Calculated properties

* MoF6 + Si2Cl6 → Mo(SiCl3)F5 + SiCl3F (silylation, gas phase): ωB97X-D3(BJ) r_Mo–Si (new bond in product 1) 2.53 Å, first-product Mayer bond order for the newly created Mo–Si bond 0.85, charge on Mo in the first product from Hirshfeld population analysis 0.94 e, length of the newly formed Si–F bond in the second product 1.58 Å, Mayer bond order between the newly bonded Si and F atoms in the second product 1.18, Hirshfeld charge on Si in the second product 0.42 e